Crystal	Symmetry	System	Functional	Theoretical minimum direct energy gap [eV]
CuAgIn2S4	I-4	-	r2SCAN+SOC	0.429
KLaHf<sub>2</sub>O<sub>6</sub>	P4/mmm	constrained to the KLaTi<sub>2</sub>O<sub>6</sub> lattice	DD-r2SCANH	6.099